First-principles data

ordered W₀.₅Mo₀.₅S₂ (Amm2, orthorhombic), promethium-for-tungsten substitution (PmW), in the growth environment that most promotes this defect | r2SCAN+rVV10 with HSE06 band edges (remark: further charges may be stable) | ΔE_f(q = 0) with the Fermi energy at the VBM 4.99 eV | ΔE_f(q = -1) with the Fermi energy at the VBM 5.09 eV
mullite-type Al₅O₆(BO₃), (010) facet, terminated by Al over a half-occupied layer of O, B, a half-occupied layer of O and 2 Al | r2SCAN | outward relaxation of surface Al atoms relative to the slab center -1.36 Å
Si, Znᵢ migration, 2+ charge state | RPA+ on r2SCAN's orbitals | migration energy for three-dimensional diffusion 0.40 eV
BeS (P63mc), (11-20) surface, ending in BeS over BeS | r2SCAN | outward relaxation of surface Be atoms relative to the slab center -0.38 Å | outward relaxation of surface S atoms relative to the slab center 0.08 Å
LiCaYBr₆ (P3̄1c, trigonal), lanthanum-for-calcium substitution (LaCa), in the growth environment that most promotes this defect | r2SCAN+rVV10 with HSE06 band edges (remark: further charges may be stable) | ΔE_f(q = +1) with the Fermi energy at the VBM -3.26 eV | ΔE_f(q = -1) with the Fermi energy at the VBM 6.16 eV
Be2Si2As3P (C2), (11-1) surface, ending in BeSiAsP over SiAs, from the bulk band edges | r2SCAN | ionization potential (IP) 5.47 eV
LaMg₂Ni₂ (C2/m, monoclinic), (100) facet, terminated by Mg over Ni | r2SCAN | electron work function 3.41 eV
marcasite-type RuP₂, (101) facet, terminated by P over Ru | r2SCAN | outward relaxation of surface P atoms relative to the slab center -0.12 Å
HfS₂ (R3̄m, rhombohedral), vacancy on the hafnium sublattice (VHf), in the growth environment that most promotes this defect | r2SCAN+rVV10 with HSE06 band edges (remark: further charges may be stable) | defect formation energy at mid-gap 3.36 eV
zinc-blende SiGe (F-43m), Sb on Si's site next to a vacancy of Ge, an ordered alloy | HSE06 (remark: Sb_Si–v_Ge(-1) can rearrange into a lower defect; Sb_Si–v_Ge can rearrange into a lower defect) | μ_spin(q = -1) 0 Bohr magnetons
AgMoF6 (P-1), (010) surface, ending in F over 2 F, from the bulk band edges | HSE06 | electron affinity χ 5.53 eV
CaTe₂O₅ (P2₁/c, monoclinic), lanthanum-for-calcium substitution (LaCa) | r2SCAN with HSE06 band edges | ZPL energy for hole capture by the 0 charge state 3.48 eV | reorganization energy for hole capture by the q = 0 defect 1.81 eV | mean phonon energy of the q → q + 1 hole-capture transition with q = 0 41 meV | lower bound on the Huang–Rhys factor S for hole capture in charge state 0 44.4 | classical barrier for nonradiative hole capture in charge state 0 0.38 eV | luminescence peak if a centre of charge 0 captures a hole radiatively 1.67 eV